DFT results

Within PBE, Si2GeO6 (space group C2) (remark: doubtful) is found to have a shortest distance from Ge to its first shell of neighbours of 1.752 Å and a longest distance from Ge to its first shell of neighbours of 1.754 Å. cubic Rb2SiF6 (space group Fm-3m) (+0.5% uniaxial strain along [001]) was studied in PBE (remark: doubtful), where its hole mass (harmonic mean over directions) equals 8.236 m_e. WN2 (space group P-6m2) (+2% uniaxial strain along [1-100], other dimensions held) was studied in PBE, where its theoretical band gap equals 1.08 eV. AuCo (space group R-3m) (on the lattice of AgAu) was studied in PBEsol, where its theoretical band gap equals 0.00 eV. ordered Al0.5In0.5N (space group R-3m) was studied in LAK, where its volume equals 10.6 Å³/atom. Within PBE, ordered Zr0.5Ti0.5O2 (space group Cmmm) (-0.8% biaxial strain in the (100) plane) is found to have a volume of 11.7 Å³/atom. Within r2SCAN, PbSnAu2Li4 (space group R3m) (on the lattice of Li4Au2GaPb) is found to have a density of states within about 0.2 eV of the Fermi level of 0.233 states/eV per atom. Within PBE, AgCuAl3 (space group R3m) is found to have a volume of 15.7 Å³/atom.